Calculated properties

Formula & Symmetry & System & Theory & Remark & Result \\
\hline
(010)-oriented Nb2AlTiC4 surface & C2/m, no. 12 & 4.6 Å film & HSE12s & - & density of states within about 0.2 eV of the Fermi level 0.341 states/eV per atom \\
(100)-oriented Cd2SSe surface & Pmmn, no. 59 & 5.8 Å film & hybrid DFT (HSE06) & - & work function 5.05 eV \\
(010)-oriented ZnCd4S3Se2 surface & Cm, no. 8 & 4.1 Å film & vdW-DF-cx & - & ionization energy 5.96 eV \\
ZnRh2Y2 & Immm, no. 71 & Al-for-Zn substitution, 16.7% Al & hybrid DFT (HSE06) & - & density of states within about 0.4 eV of the Fermi level 0.387 states/eV per atom \\
ScPt2Zn & P63/mmc & (11-20) surface, 10.6 Å film & hybrid DFT (HSE06) & - & work function 4.35 eV \\
Hg2CdZnTe4 & Cm, no. 8 & - & optPBE-vdW & doubtful: it includes the strain energy of another functional's geometry & formation energy -0.22 eV/atom \\
Zn3Ni2Y & P6/mmm, no. 191 & Hf-for-Y substitution, 1 in 6 & r2SCAN+SOC & - & density of states within about 0.4 eV of the Fermi level 0.568 states/eV per atom \\
MnNi5 & Cmmm & (100) surface, 3.5 Å film & vdW-DF-cx & - & density of states within about 0.2 eV of the Fermi level 1.533 states/eV per atom; spin polarisation near the Fermi level -70.58 %; largest spin moment on one atom 3.994 μB \\
(010)-oriented BiSn2Au3 surface & P21/m, no. 11 & 8.4 Å film & MS0 & - & work function 4.24 eV \\
ReGaSi & P4/nmm & (110) surface, 9.0 Å film & r2SCAN+rVV10 & - & work function 4.47 eV \\
Pt2GdGe2 & P4/nmm, no. 129 & neutral Pt-on-Ge antisite (5-fold site), 30-atom cell & DFT (PBEsol) & - & mean outward shift of the defect site's first shell of neighbours 0.148 Å; largest shift of a host atom 0.187 Å \\
Mg2SeTe & R3m, no. 160 & - & hybrid DFT (HSE06) & - & lattice constant a 4.385 Å; lattice constant c 21.56 Å; density 3.542 g/cm³; mean distance to the nearest neighbour 2.635 Å; shortest distance between two atoms 2.577 Å \\
(010)-oriented RbGeF2Cl surface & P21/m, no. 11 & 15.0 Å film & hybrid DFT (HSE06) & - & electron affinity 1.90 eV \\
In2Sb4S8ClF & Cm, no. 8 & - & r2SCAN+D3(BJ) & - & density 4.476 g/cm³; mean distance to the nearest neighbour 2.487 Å; lattice constant a 19.85 Å; lattice constant b 3.806 Å; lattice constant c 11.43 Å; β of the conventional cell 118.0 ° \\
Hf2Nb2In & I4/mmm & - & r2SCAN+rVV10+SOC & - & density of states within about 0.4 eV of the Fermi level 0.846 states/eV per atom \\
LaCoAl & P21/c & (001) surface, 10.1 Å film & hybrid DFT (HSE06) & - & density of states within about 0.2 eV of the Fermi level 0.435 states/eV per atom \\
Cd4S3Se & R3m & - & DFT (r2SCAN) & - & theoretical widest gap near the Fermi level 1.147 eV; theoretical gap between filled and empty levels 1.147 eV \\
PbCdOCl2 & P21/c & - & hybrid DFT (HSE06) & - & theoretical band gap 4.45 eV \\
(010)-oriented Al2In2PSb3 surface & Cm, no. 8 & 4.4 Å film & DFT-LDA & doubtful: it includes the strain energy of another functional's geometry & surface energy 0.54 J/m2 \\
Sn7GeTe8 & Cm, no. 8 & - & rev-vdW-DF2 & - & density 6.314 g/cm³; mean distance to the nearest neighbour 2.933 Å; lattice constant a 9.280 Å; lattice constant b 8.923 Å; lattice constant c 12.22 Å; β of the conventional cell 90.28 ° \\
Sc2Ru12P7 & P-6 & neutral P vacancy (5-fold site), 42-atom cell, from the pure elements & r2SCAN+SOC & doubtful: it includes the strain energy of another functional's geometry & formation energy 4.67 eV \\
(001)-oriented marcasite-type RuN2 surface & - & 5.3 Å film & hybrid DFT (HSE06) & - & ionization energy 3.57 eV \\
RuPd5GeSi2 & Amm2 & neutral Ge-on-Pd antisite (site 3 of 3), 36-atom cell & HSE12s & - & density of states within about 0.4 eV of the Fermi level 0.271 states/eV per atom \\
Co3Si3Ge & Cm, no. 8 & - & hybrid DFT (HSE06) & - & formation energy -0.04 eV/atom \\